Simulation summary

When Ru(CH2CHCH2)2(cod) adsorbed on Ru(0001) precovered with 7.5 NH per nm² (1.59 nm² cell, cod: 1,5-cyclooctadiene) is calculated with rev-vdW-DF2 (remark: the layer has a lower arrangement that the search missed), the longest Ru–C bond in the adsorbed species is 2.28 Å and the longest C–C bond in the adsorbed species is 1.54 Å.